First-principles data

| compound | space group | case | functional | result |
|---|---|---|---|---|
| Al2NP | R3m, rhombohedral | +2.4% biaxial strain in the (0001) plane | PET-OMat-S+D3(BJ) (machine-learned potential) | lowest optical phonon at the zone centre (negative if imaginary) 143.9 cm⁻¹ |
| Mg4ZrN4 | P-43m, cubic | +1.5% biaxial strain in the (001) plane | GGA-PBE | lowest optical phonon at the zone centre (negative if imaginary) 192.4 cm⁻¹; mean electronic relative permittivity 5.901 |
| BaPbZr2O6 | Pm, monoclinic | - | MACE-MPA-0 (machine-learned potential) | lowest optical phonon at the zone centre (negative if imaginary) -27.04 cm⁻¹ |
| CoCuAl2 | P4/mmm, tetragonal | - | MACE-MPA-0 (machine-learned potential) | lowest optical phonon at the zone centre (negative if imaginary) 110.9 cm⁻¹ |
| PbZnTe2 | - | sheet, +1% biaxial strain in its plane | AM05 | lowest optical phonon at the zone centre (negative if imaginary) 18.82 cm⁻¹ |
| LuGa3 | Pm-3m | - | PET-OMAD-S (machine-learned potential) | lowest optical phonon at the zone centre (negative if imaginary) 41.76 cm⁻¹ |
| In2Al2GaN5 | C2 | - | PET-OMat-S (machine-learned potential) | lowest optical phonon at the zone centre (negative if imaginary) 143.0 cm⁻¹ |
| ordered W0.5Mo0.5PCl | P-6m2, hexagonal | - | PBE+D3(BJ) | lowest optical phonon at the zone centre (negative if imaginary) 35.59 cm⁻¹ |
| Ni2Cu2In3Sn | Pmm2 | - | PET-OMat-S (machine-learned potential) | lowest optical phonon at the zone centre (negative if imaginary) 44.17 cm⁻¹ |
| LiBGeO4 | I-4, tetragonal | - | GGA-PBEsol | lowest optical phonon at the zone centre (negative if imaginary) 230.4 cm⁻¹ |
| La2ScAlO6 | R-3 | +0.8% biaxial strain in the (0001) plane | GGA-PBEsol | lowest optical phonon at the zone centre (negative if imaginary) 43.10 cm⁻¹; mean electronic relative permittivity 4.973; long-wavelength refractive index (mean over directions) 2.230; birefringence (extraordinary less ordinary index) -0.078 |
| germanium monosulfide | - | nanosheet, +2.4% uniaxial strain in its plane, at right angles to a shortest lattice vector, other dimensions held | PET-OMAD-S (machine-learned potential) | lowest optical phonon at the zone centre (negative if imaginary) 90.03 cm⁻¹ |